crystal; case; theory; remark; result
clean Cu(111) surface; N atom (bonded to H, C and Si, and to Cu of the surface) of intact adsorbed SiH2(NHtBu)2, θ = 0.67 nm⁻²; r2SCAN ΔSCF on r2SCAN+rVV10 geometries; not checked against measurements; "core-level N 1s binding-energy shift (relative to N bonded to H, C and Si in gaseous SiH2(NHtBu)2, after adding the adsorbate-free surface's work function) -0.16 eV; initial-state part of the N 1s shift (relative to N bonded to H, C and Si in gaseous SiH2(NHtBu)2, after adding the adsorbate-free surface's work function) 2.39 eV; final-state (screening) part of the N 1s shift (relative to N bonded to H, C and Si in gaseous SiH2(NHtBu)2, after adding the adsorbate-free surface's work function) -2.55 eV"
O vacancy near the o-HfO2(100)/a-SiO2 interface; 3.0 Å inside o-HfO2 from interface #2, site with 4 Hf neighbours; HSE06 hybrid DFT; "one site in one model; shallow levels aren't counted; the defect moves or rebonds away from this site; a nearby site is lower; a lower state of another sort isn't counted"; "stable charge q for EF at the VBM of orthorhombic HfO2 2 e; q_stable at EF = E_CBM of orthorhombic HfO2 -2 e"
H-terminated Si(100)-(2×1) (one H per dimer atom); "surface Si atom (bonded to H and 2 Si, and to N of the adsorbate; 0.1 Å above the adsorbate-free surface's top heavy atom; one of 2 alike) beside reacted NO (inserted into a surface Si-Si bond), θ = 0.85 nm⁻²"; HSE06 ΔSCF on r2SCAN+rVV10 geometries; "its lab check passed, but had no case like this; other products may be lower"; "Si 2p3/2 binding energy (referenced to the vacuum level of the adsorbate-free surface, calibrated to one measured line) 104.75 eV; Si 2p3/2 core-level shift with respect to the substrate line 0.84 eV"
hydroxylated anatase TiO2(001) at a terminal OH coverage of 4.7 nm⁻²; "Ti atom (in I2Ti; bonded to 2 I, and to 2 O of the surface) of the adsorbed product of the step O-H* + O-TiI3* → (O)2TiI2* + HI (earlier: TiI4 binds at O-H and loses I as HI), θ = 0.78 nm⁻²"; r2SCAN ΔSCF on r2SCAN+rVV10 geometries; "its lab check passed, but had no case like this; the real surface's full reconstruction is left out; its calibration, in a metal, may not carry over; the product may have lower forms; less sure for a transition metal in a compound"; Ti 2p3/2 binding energy (referenced to the vacuum level of the adsorbate-free surface, calibrated to one measured line) 462.53 eV
clean Mo(110) surface; "surface Mo atom (bonded to 10 Mo, and to O of the adsorbate; 0.1 Å above the adsorbate-free surface's top heavy atom; one of 2 alike) beside intact adsorbed (3-aminopropyl)triethoxysilane, θ = 0.65 nm⁻²"; r2SCAN ΔSCF on r2SCAN+rVV10 geometries; its lab check passed, but had no case like this; "binding energy of the Mo 3d5/2 photoemission line (zero at the Fermi level, calibrated using one measured line) 227.85 eV; Mo 3d5/2 core-level shift with respect to the substrate line -0.04 eV; ΔBE_initial(Mo 3d5/2) vs. substrate peak 0.10 eV; final-state relaxation term in BE(Mo 3d5/2) − BE(substrate Mo 3d5/2) -0.14 eV"
hydroxylated α-Al2O3(0001) surface with 15.3 bridging OH groups per nm²; adsorbed product of the step O-H* + GaMe3 → O-GaMe2* + CH4, θ = 0.73 nm⁻²; r2SCAN on r2SCAN+rVV10 geometries; the product may have lower forms; vacuum-level shift upon adsorption (vs. the adsorbate-free surface) 0.55 eV
rock salt Zn0.67Mg0.33O with Sc on 12.5% of the cation sites and compensating vacancies on 6.25% of the cation sites; stress-free, one quasi-random Zn23Mg16Sc6O48 cell; DFT (PBEsol); not checked against measurements; unit-cell edge length a 4.273 Å
amorphous SiO2 slab bearing 4.1 OH per square nanometer of surface; "band of the wag of CH2 bonded to two C (mixed with the C-C stretch of CH bonded to two C and Ru; bend of CH bonded to two C and Ru; one mode per cell) at the reacting site before the step O-H* + O-Ru(EtCp)* → (O)2Ru* + EtCpH (earlier: Ru(EtCp)(dmpd) binds at O-H and loses dmpd as Hdmpd; dmpd = 2,4-dimethylpentadienyl), lateral cell size 1.5 nm²"; rev-vdW-DF2; "not checked against measurements; one small patch, and a learned potential made the glass"; out-of-plane IR intensity per cell 0.0 km/mol